DFT results

HSE06 predicts that chromium-site ruthenium (RuCr) in CrIr3 (space group Pm-3m) (substituted fraction x = 1/8) has a density of states within about 0.4 eV of the Fermi level of 0.528 states/eV per atom, a spin polarisation near the Fermi level of 36.74 % and a largest spin moment on one atom of 2.982 μB.
PBEsol predicts that iron-site cobalt (CoFe) in Ru3FeGa2 (space group P4/mmm) (substituted fraction x = 1/4) (remark: doubtful) has a density of states within about 0.4 eV of the Fermi level of 0.867 states/eV per atom, a spin polarisation near the Fermi level of -0.22 %, a net spin moment of the cell of 3.173 μB and a largest spin moment on one atom of 2.398 μB.
r²SCAN+SOC predicts that germanium-site bismuth (BiGe) (9-fold site) in Ca5Ge3H (space group Fmmm) (substituted fraction x = 1/12) has a density of states within about 0.4 eV of the Fermi level of 0.430 states/eV per atom.
vdW-DF-cx gives Sc4TaS2 (space group Cmcm) a density of states within about 0.4 eV of the Fermi level of 0.903 states/eV per atom.
HSE06 gives In substituting for Fe (next to 4 Fe and 4 Ge) in Fe3Ge (space group Fm-3m) (16.7% In) a density of states within about 0.4 eV of the Fermi level of 0.366 states/eV per atom, a spin polarisation near the Fermi level of -29.73 %, a net spin moment of the cell of 14.88 μB and a largest spin moment on one atom of 3.209 μB.
HISS gives yttrium-site strontium (SrY) (18-fold site) in Y2Pd5Cu5 (space group Pmmm) (substituted fraction x = 1/4) a density of states within about 0.4 eV of the Fermi level of 0.233 states/eV per atom.
PBEsol gives magnesium-site niobium (Nb_Mg) in MgV2O4 (space group I4_1/amd) (substituted fraction x = 1/4) (remark: not the ground state; doubtful: the cells may differ in a second way, such as a distortion that only some of them made, so their differences needn't come from the stated change) a density of states within about 0.4 eV of the Fermi level of 0.640 states/eV per atom.
HSE06 gives tungsten-site bismuth (BiW) in WPt2 (space group Immm) (substituted fraction x = 1/9) a density of states within about 0.4 eV of the Fermi level of 0.402 states/eV per atom.
PBEsol predicts that a neutral hydrogen interstitial (H_i) in Y2Sc4Ge3O2 (space group I4/mmm) (33-atom supercell) has a density of states within about 0.4 eV of the Fermi level of 0.438 states/eV per atom.
r²SCAN+SOC predicts that a neutral Y vacancy in Ca3YPt4 (space group I4/mmm) (32-atom cell) has a density of states within about 0.4 eV of the Fermi level of 0.295 states/eV per atom.
PBEsol gives Rh4LiSn7 (space group Imma) (dopants far apart) a density of states within about 0.4 eV of the Fermi level of 0.428 states/eV per atom.
HSE06 predicts that neutral antisite boron on the arsenic sublattice (BAs) in Nb5B2As (space group Fmmm) (32-atom supercell) has a density of states within about 0.4 eV of the Fermi level of 0.227 states/eV per atom.